Simulation summary

zinc monoxide (110) (F-43m, #216), 8.2-Å-thick slab
functional: RPBE
theoretical band gap: 1.29 eV
experiment: bulk ZnO (zinc blende, F-43m): band gap = 3.27 eV

TiPdSi2 (100) (Pmn21, #31), 5.9-Å-thick slab
functional: GGA-PBE
surface energy: 1.15 J/m²

InScAl2O6 (Cm, #8)
functional: LDA
mean electron effective mass: 0.38 electron masses

Te5Se3 (I4/mmm)
functional: GGA-PBEsol
volume: 27.6 Å³ per atom

rock-salt ScSb (Fm-3m), (001) surface, 11.8 Å film
functional: GGA-PBEsol
density of states within about 0.2 eV of the Fermi level: 0.186 states/eV per atom

NiAs-type vanadium monophosphide (10-10), 13.6-Å-thick slab
functional: MS2
remark: doubtful: it includes the strain energy of another functional's geometry
surface energy: 1.86 J/m²

B20 manganese silicide (001), 4.5-Å-thick slab
functional: BLYP
net magnetic moment: 1.06 μB per atom

ordered AlP0.5As0.5 (R3m, #160), Bi_As center, 1 in every 13 substituted
functional: GGA-PBEsol
lattice constant a: 3.960 Å
lattice constant c: 19.42 Å
mean distance from the doped site to its 4 nearest neighbours: 2.639 Å
change in volume per atom: 1.233 %

Ga2Al2PAs3 (P1, #1)
functional: r²SCAN
theoretical widest gap near the Fermi level: 1.333 eV
theoretical gap between filled and empty levels: 1.333 eV

Ta4N5 (I4/m), (001) surface, 8.6 Å film
functional: SevenNet-0 (machine-learned potential)
surface energy: 1.26 J/m²

B20 PtAl (001), 9.8-Å-thick slab
functional: GGA-PBE
work function: 4.51 eV

AgPt (P4/mmm)
functional: PET-OMAD-S (machine-learned potential)
volume: 15.7 Å³ per atom

Hf2PtNiSn2 (R3m, #160)
functional: r²SCAN
mean electron effective mass: 0.80 electron masses

w-BN (P63mc), (10-10) surface, 8.8 Å film
functional: vdW-DF2
remark: doubtful: it includes the strain energy of another functional's geometry
surface energy: 1.99 J/m²

GaAlNP (P3m1), (11-20) surface, 5.3 Å film
functional: GGA-PBEsol
surface energy: 0.73 J/m²

SnPb2S3 (010) (Immm, #71), 8.8-Å-thick slab
functional: HSEsol
theoretical smallest direct gap: 0.997 eV